{"formula": "purple gold (AuAl₂)", "case": "Cd_Al defect, 1/16 substitution", "xc": "TM", "substitution energy E_sub [eV]": 0.78}
{"formula": "Ta4Mn5Al", "sg": "P4/mmm", "case": "neutral Al vacancy, 40-atom cell", "xc": "SOGGA", "remark": "doubtful: the result may owe much to the strain of another method's geometry", "net μ_spin per cell [μ_B]": 11.74, "largest local magnetic moment (spin contribution) [μ_B]": 1.687}
{"formula": "AuBS₂", "sg": "P2₁, No. 4", "xc": "PET-OMat-S (machine-learned potential)", "elastic Debye temperature θ_D [K]": 264.7}
{"formula": "Nb₂WTiO₈", "sg": "Cmmm, No. 65", "case": "(0 1 0) surface, 6.9 Å thick film", "xc": "r2SCAN+rVV10", "E_surf [J/m2]": 1.29}
{"formula": "Mg3PdAu", "sg": "Cmcm", "xc": "PET-OMat-S (machine-learned potential)", "ΔE_f [eV per atom]": -0.56}
{"formula": "Cd₂Zn₂Se₃Te", "sg": "C2, No. 5", "case": "I_Te defect, 1/4 substitution", "xc": "r2SCAN+rVV10", "substitution energy E_sub [eV]": 0.92}
{"formula": "LiSc₂NbO₆", "sg": "R3, No. 146", "case": "Co_Li defect, 1/4 substitution", "xc": "PBEsol+DMFT", "largest persistent d-electron local moment in the paramagnet [μ_B]": 1.925, "largest equal-time local magnetic moment of any d shell [μ_B]": 1.963}
{"formula": "ordered Hf₂.₅Ti₀.₅Rh₂", "sg": "P4/mmm, No. 123", "case": "(1 0 1) surface, 9.6 Å thick film", "xc": "r2SCAN", "avg. NN distance r_NN [Å]": 2.721, "distance between the top and bottom atomic planes of the slab [Å]": 8.700, "minimum distance between any two atoms [Å]": 2.615}
{"formula": "Ba₂LaRuO₆", "sg": "P1̄, No. 2", "case": "Cl_O defect (site 1 of 3), 1/24 substitution", "xc": "PBEsol", "remark": "not the ground state", "net μ_spin per cell [μ_B]": 11, "largest local magnetic moment (spin contribution) [μ_B]": 1.528}
{"formula": "BaSrGeAs₂", "sg": "P2₁, No. 4", "xc": "r2SCAN", "ΔE_f [eV per atom]": -1.06}
{"formula": "Ac₂SiBr₂", "case": "V_Ac⁰ defect in a sheet, 35 atoms/cell", "xc": "r2SCAN", "largest local magnetic moment (spin contribution) [μ_B]": 0.307}
{"formula": "MgSn3O4", "sg": "I4mm", "case": "sheet, 1 layer", "xc": "rev-vdW-DF2", "avg. NN distance r_NN [Å]": 2.151, "out-of-plane distance between the outermost atoms [Å]": 7.022, "lattice parameter a [Å]": 3.873}
{"formula": "Cs2InBiI6", "sg": "Fm-3m", "xc": "GW (G0W0@r2SCAN)", "theoretical bandgap energy [eV]": 1.19}
{"formula": "Co₂PtNi₂", "sg": "I4/mmm, No. 139", "case": "(1 1 0) surface, 7.3 Å thick film", "xc": "r2SCAN", "magnetic moment [μ_B/atom]": 1.14}
{"formula": "PbTi₂O₅", "sg": "Pmmn, No. 59", "case": "V_Pb⁰ defect, 32 atoms/cell", "xc": "HSE06", "theoretical largest energy gap near the Fermi level [eV]": 1.968, "theoretical energy separation between the highest filled and lowest empty states [eV]": 1.968}
{"formula": "Y₉Al₃N₂", "sg": "P3̄m1, No. 164", "case": "V_Y⁰ defect (13-fold site), 28-atom supercell, referenced to the pure elements", "xc": "PET-OMat-S (machine-learned potential)", "defect formation enthalpy ΔH_f [eV]": 1.75}
{"formula": "1T-TiSe2", "sg": "P-3m1", "case": "Lu substituting for Ti, 11.1% Lu", "xc": "r2SCAN+D3(BJ)", "electronic DOS in a window of about ±0.4 eV centered on the Fermi energy [states/eV per atom]": 0.195}
{"formula": "Rh₂PdAl₃", "sg": "P4/mmm, No. 123", "xc": "PET-OMAD-S (machine-learned potential)", "compression modulus [GPa]": 177}
{"formula": "ordered GaAs₀.₅Sb₀.₅", "sg": "P1, No. 1", "case": "Te_As defect (site 2 of 2), 1/8 substitution", "xc": "r2SCAN", "remark": "doubtful", "substitution energy E_sub [eV]": 0.82}
{"formula": "barium zinc oxide", "sg": "Pna2₁, No. 33", "case": "(1 1 0) surface, 9.6 Å thick film", "xc": "MS0", "remark": "doubtful: it includes the strain energy of another functional's geometry", "E_surf [J/m2]": 0.67}
{"formula": "MgZnSSe", "sg": "Cm, No. 8", "case": "Al_Zn defect (site 1 of 3), 1/9 substitution", "xc": "r2SCAN", "remark": "doubtful", "substitution energy E_sub [eV]": 1.21}
{"formula": "InAl₂N₃", "sg": "Cc, No. 9", "case": "V_N⁰ defect (site 2 of 3), 36 atoms/cell", "xc": "r2SCAN+D4", "theoretical largest energy gap near the Fermi level [eV]": 1.816, "theoretical energy separation between the highest filled and lowest empty states [eV]": 0.418}
{"formula": "Na2AgCl3", "sg": "Immm", "case": "(001) surface, 11.7 Å film", "xc": "r2SCAN", "theoretical E_g^dir [eV]": 3.288}
{"formula": "Rh₃GeBi₂", "sg": "Cmc2₁, No. 36", "xc": "PBEsol", "compression modulus [GPa]": 141}
{"formula": "UPd₂Al₃", "sg": "P6/mmm, No. 191", "case": "V_Al⁰ defect, 36 atoms/cell", "xc": "r2SCAN", "remark": "not the ground state", "electronic DOS in a window of about ±0.4 eV centered on the Fermi energy [states/eV per atom]": 0.683, "spin polarization around the Fermi energy [%]": 41.01, "net μ_spin per cell [μ_B]": 14.98, "largest local magnetic moment (spin contribution) [μ_B]": 2.375}
{"formula": "MnZn₂N₃", "sg": "Cmc2₁, No. 36", "case": "(1 0 0) surface, 14.1 Å thick film", "xc": "PBEsol", "remark": "not the ground state", "electronic DOS in a window of about ±0.2 eV centered on the Fermi energy [states/eV per atom]": 0.311, "spin polarization around the Fermi energy [%]": -26.75, "largest local magnetic moment (spin contribution) [μ_B]": 1.371}
{"formula": "HfV₂O₆", "sg": "C2/m, No. 12", "case": "(1 1 0) surface, 6.5 Å thick film", "xc": "r2SCAN", "ionization energy [eV]": 5.23}
{"formula": "Sc₂SiSe", "sg": "Cmcm, No. 63", "case": "(1 1 0) surface, 7.6 Å thick film", "xc": "PBEsol", "work function [eV]": 2.81}
{"formula": "InRhF₆", "sg": "C2/m, No. 12", "xc": "PET-MAD-S 1.6+D3(BJ) (machine-learned potential)", "modulus of rigidity (Hill average) [GPa]": 25.10, "VRH-averaged elastic modulus E [GPa]": 64.65, "Poisson's ratio (Voigt–Reuss–Hill average)": 0.288}
{"formula": "In₂GaSe₃", "sg": "C2/m, No. 12", "case": "Hg_In defect (next to 1 In and 3 Se), 1/12 substitution", "xc": "HSE06+D3(BJ)", "theoretical largest energy gap near the Fermi level [eV]": 1.418, "theoretical energy separation between the highest filled and lowest empty states [eV]": 0.000}
{"formula": "NiCuAl", "sg": "Cmcm", "case": "(001) surface, 5.7 Å film", "xc": "HSE06", "theoretical bandgap energy [eV]": 0.00}
{"formula": "Ni2ZnAl2", "sg": "P-3m1", "case": "(0001) surface, 14.6 Å film", "xc": "r2SCAN", "electronic DOS in a window of about ±0.2 eV centered on the Fermi energy [states/eV per atom]": 0.469}